DFT results

Sn$_3$Cu$_{10}$ (space group P6$_3$/m) by DFT-r2SCAN => shortest Cu–Cu bond length 2.54 Å, NN Cu–Sn separation 2.64 Å
AlCuHf (space group Imma) by DFT-r2SCAN => NN Cu–Al separation 2.55 Å, shortest Cu–Cu bond length 2.55 Å, NN Hf–Cu separation 2.97 Å
Rb3CdSn4 (space group Pmmn) by DFT-r2SCAN => NN Cd–Sn separation 2.92 Å, shortest Sn–Sn bond length 2.96 Å, NN Rb–Cd separation 3.61 Å, NN Rb–Sn separation 3.72 Å
LiZrSbS4 (space group Imma) by DFT-r2SCAN => NN Li–S separation 2.47 Å, NN Zr–S separation 2.56 Å, NN Sb–S separation 2.71 Å
Ca2LuBiO6 (space group P21/c) by DFT-r2SCAN => NN Bi–O separation 2.10 Å, NN Lu–O separation 2.18 Å, NN Ca–O separation 2.33 Å
Li2CoO3 (space group C2/m) by r²SCAN+U => NN Co–O separation 1.83 Å, NN Li–O separation 2.00 Å
Ga$_2$FeTa$_3$Zr$_3$ (space group P$\bar{6}$2m) by DFT-r2SCAN => NN Ta–Fe separation 2.47 Å, NN Zr–Ga separation 2.83 Å
Pr2Zn17 (space group P63/mmc) by DFT-r2SCAN => shortest Zn–Zn bond length 2.55 Å, NN Pr–Zn separation 3.09 Å